compound & symmetry & case & functional & remark & result \\
\hline
bixbyite In2O3 & Ia-3 & N on O's site next to Zn on In's site, charge -1, spin 1/2, on the In site with 6 O at a mean 2.19 Å, about C1 symmetry, nucleus: In with 1 N at 2.16 Å and 5 O at 2.18 to 2.24 Å, 2.16 Å from the atom with the most spin & HSE06 hybrid DFT & the sign means little, as η is near 1 & quadrupole coupling eQVzz/h of ¹¹⁵In -181 MHz; field-gradient asymmetry η 0.97 \\
ZnGaInO$_4$ & P2/m, #10 & O vacancy ($\mathrm{V_{O}}$), Ga and Zn ordered in rows, charge +1, spin 1/2, on the O site with 3 In and 1 Zn at a mean 2.12 Å, about Cs symmetry, nucleus: In with 5 O at 2.12 to 2.22 Å, 3.42 Å from the atom with the most spin, mean of 2 alike & r2SCAN on HSE06 geometries & this charge is never the stable one & quadrupole coupling eQVzz/h of ¹¹⁵In 211 MHz; net spin on the atom (in its Voronoi cell) 0.119 electrons \\
tetragonal rutile SnO$_2$ & - & In dopant on a Sn site paired with an In dopant on a Sn site ($\mathrm{In_{Sn}}$–$\mathrm{In_{Sn}}$), charge +1, spin 3/2, about C1 symmetry, nucleus: In with 6 O at 2.07 to 2.30 Å, part of the defect, 2.29 Å from the atom with the most spin & DD-PBE0 on HSE06 geometries & a lower, rearranged state exists; a state with opposed spins is lower; the ground state is unsure & quadrupole coupling eQVzz/h of ¹¹⁵In 219 MHz; net spin on the atom (in its Voronoi cell) -0.009 electrons \\
wurtzite GaN & P63mc & In on Ga's site next to Mg on Ga's site, charge 0, spin 1/2, about C1 symmetry, nucleus: In with 4 N at 2.07 to 2.13 Å, part of the defect, 4.6 Å from the atom with the most spin & PBEsol on HSE06 geometries & may not be the lowest state of this charge; the cell is far too small for this state; not a gapped ground state in this method; sensitive to the k-mesh & quadrupole coupling eQVzz/h of ¹¹⁵In -89.0 MHz; net spin on the atom (in its Voronoi cell) 0.001 electrons \\
monoclinic HfO$_2$ & - & Ta dopant on a Hf site paired with an In dopant on a Hf site ($\mathrm{Ta_{Hf}}$–$\mathrm{In_{Hf}}$), charge +1, spin 1/2, about C1 symmetry, nucleus: In with 7 O at 2.11 to 2.37 Å, part of the defect, 2.2 Å from the atom with the most spin & HSE06 hybrid DFT & - & quadrupole coupling eQVzz/h of ¹¹⁵In 109 MHz; field-gradient asymmetry η 0.39; net spin on the atom (in its Voronoi cell) -0.004 electrons; net s spin on the atom (in its PAW sphere) -0.003 electrons; net p spin on the atom (in its PAW sphere) -0.005 electrons \\
β-Ga$_2$O$_3$ & - & interstitial O paired with an In dopant on a Ga site ($\mathrm{O_{i}}$–$\mathrm{In_{Ga}}$), charge -1, spin 1/2, on the Ga site with 6 O at a mean 2.00 Å, about C1 symmetry, nucleus: In with 7 O at 2.10 to 2.29 Å, part of the defect, 2.29 Å from the atom with the most spin & PBEsol on HSE06 geometries & this charge is never the stable one & quadrupole coupling eQVzz/h of ¹¹⁵In 122 MHz; net spin on the atom (in its Voronoi cell) -0.003 electrons \\